First-principles data

Formula & Space group & System & Method & Remark & Slope of the formation energy with tensile biaxial strain in the (001) plane (charge +1, Fermi level at the valence band top) [meV/%] & Slope of the formation energy with tensile strain under uniaxial stress along [100] (charge +1, Fermi level at the valence band top) [meV/%] \\
\hline
monoclinic HfO2 & P21/c & In on Hf's site next to Nb on Hf's site, in its lowest form at each charge & DD-r2SCAN & the supercell may bias an open shell's anisotropy; not checked against measurements & 46 & 28 \\
β-gallium oxide & - & Li$_{\mathrm{i}}$–Ca$_{\mathrm{Ga}}$ pair, energetically preferred configuration in each charge state & HSEsol & the supercell may bias an open shell's anisotropy; not checked against measurements & -369 & -143 \\